First-principles data

Task: estimate the r2SCAN's bands fitted to HSE06's (with spin-orbit coupling) result for Al2SiTe (space group I-42d, no. 122) (temperature: 600, bands: hse06, doping: 19).
Answer: band gap (+) or band overlap (−) of the band structure used, in HSE06 with SOC 1.47 eV